Q: What does DFT (r2SCAN) give for W2Ru5ZnB2 in P4/mbm?
A: The resistivity times mean free path along worst axis is 53.6 ×10⁻¹⁶ Ω m².

Task: estimate the DFT (r2SCAN) result for Cu2TiSn in Pmmn.
Answer: resistivity times mean free path along worst axis 22.5 ×10⁻¹⁶ Ω m²